Calculated properties

formula; system; functional; remark; ⁷¹Ga quadrupolar coupling constant C_Q [MHz]
non-crystalline Ga-Zn oxide of metal composition Ga:Zn = 1:1; "Ga atom (bonded to 5 O; 3.90 Å from the defect) at interstitial H (charge +1; as a hydroxyl; nearest metals Ga at 2.3 Å, Zn at 2.4 Å, Zn at 2.5 Å, Ga at 2.7 Å and Ga at 2.8 Å)"; LAK on r²SCAN geometries; "such values missed their lab check; a learned potential made the glass"; -14.1